| crystal | case | theory | remark | reactive adsorption energy from the gas (negative if exothermic) [eV] |
|---|---|---|---|---|
| MoOCl4 on an a-HfO2 surface with an OH density of 6.7 nm⁻² | coverage 0.84 per nm², reacted: split into MoOCl3 (on O) and Cl (on Hf), 1 Mo-Cl bond opened | ωB97M-V//r2SCAN+rVV10 | not checked against measurements; one small patch, and a learned potential made the glass; other products may be lower | -2.30 |
| EtSH adsorbed on hydroxylated bixbyite In2O3(111), with 3.4 bridging OH per nm² | coverage 0.56 per nm², reacted: split into C2H5S (on In) and H (on O), 1 S-H bond opened | r2SCAN+rVV10 | not checked against measurements; other products may be lower | -1.43 |
| acetic acid adsorbed on Si(100)-(2×1), with one NH2 and one H on each dimer, and every NH2 on the same side of the row | coverage 0.85 per nm², reacted: 1 of its O on 1 Si, 1 of its C on 1 Si, inserted into a surface bond, and in the surface 1 Si-Si bond opened | HSE06-D3//r2SCAN+rVV10 | not checked against measurements; other products may be lower | -0.90 |
| SiHCl3 on bare TiO2 anatase (101) | coverage 0.86 per nm², reacted: split into SiHCl2 (on O and Ti) and Cl (on Ti), 1 Si-Cl bond opened | rev-vdW-DF2//r2SCAN+rVV10 | not checked against measurements; other products may be lower | -1.46 |
| SiH2(NEt2)2 adsorbed on bare Ir(111) | coverage 0.63 per nm², reacted: split into SiC8H20N2 (on Ir) and 2 × H (on Ir), 2 Si-H bonds opened | r2SCAN+rVV10 | this method missed its lab check; other products may be lower | -4.59 |
| HfCl4 adsorbed on zinc-blende ZnS(110), with one H2S for each top Zn, a third of them split into SH and H | coverage 0.82 per nm², reacted: HfSH2Cl4 (with H2S from the surface, on S and Zn) | RPBE-D3//r2SCAN+rVV10 | not checked against measurements; other products may be lower | -0.87 |
| NO adsorbed on the clean Ta(110) surface | coverage 0.81 per nm², reacted: split into N (on Ta) and O (on Ta), 1 N-O bond opened | RPBE | the same calculation in r2SCAN+rVV10 missed its lab check; other products may be lower | -8.36 |
| H2S adsorbed on bare θ-TaN(0001), ending in Ta | coverage 1.12 per nm², reacted: split into S (on Ta) and 2 × H (on Ta), 2 S-H bonds opened | rev-vdW-DF2 | the same calculation in r2SCAN+rVV10 missed its lab check; the surface is metastable, as it has a lower form; other products may be lower | -6.35 |
| clean p(2×2) Ge(100) with tilted (buckled) surface dimers and adsorbed NH | coverage 0.78 per nm², reacted: its N on 2 Ge, inserted into a surface bond, and in the surface 1 Ge-Ge bond opened | r2SCAN+rVV10 | this method missed its lab check; other products may be lower | -3.89 |
| freestanding MoS2 monolayer with adsorbed F2 | coverage 0.72 per nm², reacted: split into 2 × F (on S), 1 F-F bond opened | r2SCAN+rVV10 | not checked against measurements; other products may be lower | -1.92 |
| O2 adsorbate on an unpassivated Si0.5Ge0.5(100) substrate, p(2×2) buckled-dimer reconstruction | coverage 0.82 per nm², reacted: split into O (on Si) and O (on Ge and Si), 1 O-O bond opened | rev-vdW-DF2//r2SCAN+rVV10 | the same calculation in r2SCAN+rVV10 missed its lab check; one random arrangement of the alloy; other products may be lower | -7.02 |
| WCl5/α-Al2O3(0001) adsorption system, bare surface | coverage 0.73 per nm², reacted: split into WCl4 (on Al and O) and Cl (on Al), 1 W-Cl bond opened | rev-vdW-DF2//r2SCAN+rVV10 | not checked against measurements; other products may be lower | -3.18 |